DFT results

## titanium diselenide (TiSe2) (Pa-3)
TM results
remark: doubtful: it includes the strain energy of another functional's geometry
E − E_1T: 319.7 meV per atom

## 2H-vanadium disulfide
PBEsol+SOC results
remark: doubtful: it includes the strain energy of another functional's geometry
E − E_1T: -6.26 meV per atom

## verbeekite (palladium diselenide)
LDA (VWN) results
remark: doubtful: it includes the strain energy of another functional's geometry
E − E_1T: 31.67 meV per atom

## silicon ditelluride (SiTe2) (Pa-3)
HSE results
remark: doubtful: it includes the strain energy of another functional's geometry
E − E_1T: 217.9 meV per atom

## titanium disulfide (TiS2) (P63/mmc)
PET-OMat-S (machine-learned potential) results
remark: doubtful: it includes the strain energy of another functional's geometry
E − E_1T: 140.2 meV per atom

## platinum ditelluride (PtTe2) (Pnma)
SCAN results
remark: doubtful: it includes the strain energy of another functional's geometry
E − E_1T: 65.06 meV per atom